Within r²SCAN, an O atom (bonded to 3 Ga; 3.69 Å from the defect) at an O vacancy holding two H (charge 0; as two H on metals; the missing O was bonded to 1 In, 1 Ga and 1 Zn; nearest metals Zn at 2.1 Å, Ga at 2.2 Å, In at 2.6 Å, Ga at 2.8 Å and Zn at 3.1 Å) in amorphous mixed oxide of indium, gallium and zinc in the atomic proportions 1:4:1 (remark: such values missed their lab check; a learned potential made the glass) is found to have a quadrupole coupling C_Q of ¹⁷O of 4.06 MHz and a field-gradient asymmetry η of 0.71.

Within r²SCAN, an O atom (bonded to 2 In and 2 Zn; 2.88 Å from the defect) at an O vacancy holding one H (charge -1; as H on metal; the missing O was bonded to 3 In; nearest metals In at 1.8 Å, In at 2.0 Å, In at 3.0 Å, In at 3.5 Å and Zn at 3.5 Å) in amorphous In-Zn oxide (In:Zn = 2:1) (remark: such values missed their lab check; a learned potential made the glass; it may ionize in a larger cell; metals trap two of the electrons, and in HSE06 such forms are almost never as stable as charge +1; includes a lasting rearrangement of the glass; the sign means little, as η is near 1) is found to have a quadrupole coupling C_Q of ¹⁷O of -2.33 MHz and a field-gradient asymmetry η of 0.94.

An O atom (bonded to 3 Ga; 2.49 Å from the defect) at an O vacancy (charge 0; the missing O was bonded to 2 In and 1 Ga; nearest metals Ga at 1.7 Å, In at 1.9 Å, In at 2.4 Å, In at 3.0 Å and Ga at 3.1 Å) in amorphous indium gallium oxide with an atomic In:Ga ratio of 2:1 was studied in r²SCAN (remark: such values missed their lab check; a learned potential made the glass), where its quadrupole coupling C_Q of ¹⁷O equals 5.73 MHz and its field-gradient asymmetry η equals 0.64.

An O atom (bonded to 3 In and 1 Ga at 1.91 to 2.46 Å) in amorphous mixed oxide of indium, gallium and zinc in the atomic proportions 3:1:1 (defect-free, quenched sample 5) was studied in r²SCAN with semicore states (remark: such values missed their lab check; a learned potential made the glass), where its quadrupole coupling C_Q of ¹⁷O equals 3.65 MHz.

An O atom (bonded to 1 In, 1 Ga and 2 Zn; 3.49 Å from the defect) at an O vacancy (charge +2; the missing O was bonded to 1 In, 2 Ga and 1 Zn; nearest metals Zn at 2.4 Å, Ga at 2.5 Å, In at 2.8 Å, Ga at 2.9 Å and Ga at 3.5 Å) in amorphous mixed oxide of indium, gallium and zinc in the atomic proportions 3:2:1 was studied in HSE06 on r²SCAN geometries (remark: such values missed their lab check; a learned potential made the glass), where its quadrupole coupling C_Q of ¹⁷O equals -2.07 MHz.

Within HSE06 on r²SCAN geometries, an O atom (bonded to 4 In; 3.78 Å from the defect) at interstitial H (charge -1; as a hydroxyl; nearest metals In at 2.5 Å, In at 2.6 Å, In at 2.7 Å, In at 2.9 Å and In at 3.0 Å) in a-In2O3 (remark: such values missed their lab check; a learned potential made the glass; it may ionize in a larger cell; metals trap two of the electrons, and in HSE06 such forms are almost never as stable as charge +1) is found to have a quadrupole coupling C_Q of ¹⁷O of 2.45 MHz.

Within r²SCAN, an O atom (bonded to 1 Ga and 3 Zn; 3.28 Å from the defect) at an O vacancy (charge +2; the missing O was bonded to 1 Ga and 3 Zn; nearest metals Ga at 2.1 Å, Zn at 2.2 Å, Zn at 2.3 Å, Zn at 2.4 Å and Zn at 3.7 Å) in amorphous Ga-Zn oxide (Ga:Zn = 1:1) (remark: such values missed their lab check; a learned potential made the glass; the sign means little, as η is near 1) is found to have a quadrupole coupling C_Q of ¹⁷O of -1.35 MHz and a field-gradient asymmetry η of 0.98.

Within HSE06 on r²SCAN geometries, an O atom (bonded to 1 In and 2 Ga; 3.45 Å from the defect) at an O vacancy holding one H (charge +1; as H on metal; the missing O was bonded to 1 In and 2 Ga; nearest metals Ga at 1.7 Å, Ga at 1.8 Å, In at 2.6 Å, Ga at 3.3 Å and In at 3.7 Å) in amorphous indium gallium oxide with an atomic In:Ga ratio of 1:5 (remark: such values missed their lab check; a learned potential made the glass) is found to have a quadrupole coupling C_Q of ¹⁷O of 3.90 MHz.

Within LAK on r²SCAN geometries, an O atom (bonded to 4 In at 2.12 to 2.52 Å) in amorphous indium gallium oxide with an atomic In:Ga ratio of 3:1 (defect-free, quenched sample 8) (remark: such values missed their lab check; a learned potential made the glass) is found to have a quadrupole coupling C_Q of ¹⁷O of 1.93 MHz.

Within LAK on r²SCAN geometries, an O atom (bonded to 4 In at 2.10 to 2.43 Å) in amorphous In-Zn oxide (In:Zn = 5:1) (defect-free, quenched sample 3) (remark: such values missed their lab check; a learned potential made the glass) is found to have a quadrupole coupling C_Q of ¹⁷O of 4.59 MHz.

Within HSE06 on r²SCAN geometries, an O atom (bonded to 1 In and 2 Zn; 2.75 Å from the defect) at interstitial H (charge +1; as a hydroxyl; nearest metals Zn at 2.3 Å, Zn at 2.3 Å, Zn at 2.6 Å, In at 2.6 Å and In at 2.8 Å) in amorphous indium zinc oxide with an atomic In:Zn ratio of 1:1 (remark: such values missed their lab check; a learned potential made the glass) is found to have a quadrupole coupling C_Q of ¹⁷O of -2.94 MHz.

Within LAK on r²SCAN geometries, an O atom (bonded to 3 In and 1 Ga; 3.24 Å from the defect) at an O vacancy (charge +2; the missing O was bonded to 1 In and 2 Ga; nearest metals In at 2.1 Å, Ga at 2.2 Å, Ga at 2.4 Å, Ga at 3.0 Å and Ga at 3.7 Å) in amorphous indium gallium oxide with an atomic In:Ga ratio of 1:2 (remark: such values missed their lab check; a learned potential made the glass; includes a lasting rearrangement of the glass) is found to have a quadrupole coupling C_Q of ¹⁷O of -2.75 MHz.

Within r²SCAN, an O atom (bonded to 3 In; to 3 In and 1 Zn without the defect; 3.22 Å from the defect) at an O vacancy with one H 2.6 Å away (charge -1; as H on metal; the missing O was bonded to 3 In; the metals nearest to the vacant site are In at 1.9 Å, In at 2.2 Å, In at 2.3 Å, In at 2.9 Å and Zn at 3.2 Å) in amorphous mixed oxide of indium, gallium and zinc in the atomic proportions 10:1:1 (remark: such values missed their lab check; a learned potential made the glass; it may ionize in a larger cell; metals trap two of the electrons, and in HSE06 such forms are almost never as stable as charge +1) is found to have a quadrupole coupling C_Q of ¹⁷O of 2.75 MHz and a field-gradient asymmetry η of 0.65.

Within r²SCAN, an O atom (of a hydroxyl; neighbours Zn at 1.98 Å (which has 4 O), In at 2.23 Å (6 O); H at 0.980 Å; 0.98 Å from the defect) at interstitial H (charge -1; as a hydroxyl; nearest metals Zn at 2.4 Å, Zn at 2.5 Å, In at 2.7 Å, In at 3.0 Å and Zn at 3.1 Å) in amorphous mixed oxide of indium, gallium and zinc in the atomic proportions 5:1:3 (remark: such values missed their lab check; a learned potential made the glass; it may ionize in a larger cell; metals trap two of the electrons, and in HSE06 such forms are almost never as stable as charge +1) is found to have a quadrupole coupling C_Q of ¹⁷O of -5.90 MHz and a field-gradient asymmetry η of 0.25.

An O atom (bonded to 1 In and 3 Zn; 2.86 Å from the defect) at an O vacancy holding two H (charge 0; as two H on metals; the missing O was bonded to 1 In, 1 Ga and 1 Zn; nearest metals Ga at 1.7 Å, Zn at 2.0 Å, In at 2.6 Å, Zn at 3.0 Å and In at 3.6 Å) in underdense amorphous InGaZnO4 of density 5.24 g/cm³ was studied in r²SCAN (remark: such values missed their lab check; a learned potential made the glass; includes a lasting rearrangement of the glass), where its quadrupole coupling C_Q of ¹⁷O equals 2.85 MHz and its field-gradient asymmetry η equals 0.62.

Within HSE06 on r²SCAN geometries, an O atom (bonded to 2 In and 2 Zn; 3.43 Å from the defect) at an O vacancy holding one H (charge +1; as H on metal; the missing O was bonded to 5 Zn; nearest metals Zn at 1.9 Å, Zn at 2.0 Å, Zn at 2.1 Å, Zn at 2.4 Å and Zn at 2.5 Å) in amorphous indium zinc oxide with an atomic In:Zn ratio of 1:2 (remark: such values missed their lab check; a learned potential made the glass) is found to have a quadrupole coupling C_Q of ¹⁷O of -2.29 MHz.